First-principles data

crystal; system; functional; remark; A_iso(²⁹Si) [MHz]; anisotropic part b of the silicon-29 hyperfine interaction (where A∥ = a + 2b) [MHz]
diamond cubic Si; iron-aluminum pair (Feᵢ–Al(Si)), charge +1, spin 2, about Cs symmetry, nucleus: Si with 4 Si at 2.36 to 2.40 Å and 1 Fe at 2.90 Å, 2.9 Å from the atom with the most spin, mean of 2 alike; HSE06; the isotropic part lacks core polarization; -5.65; -0.57